At the DFT-HSE06 level, Ce on Al's site in Al7BN8 [Cm] (an ordered alloy, on the 4b site with 4 N neighbours at a mean 1.90 Å) (remark: not checked against measurements) shows a ZPL for capture of a valence-band hole (initial charge state 0) of 2.68 eV, a reorganization energy for hole capture by the q = 0 defect of 1.16 eV, a mean phonon energy E$_{ph}$ for capture of a hole by the 0 charge state of 70 meV, a crossing-point barrier for nonradiative multiphonon hole capture by the center in charge state 0 of 0.50 eV, a vertical emission energy for radiative hole capture by the 0 state of 1.52 eV and a luminescence band width at 300 K for capture of a hole by the defect with charge 0 of 0.72 eV.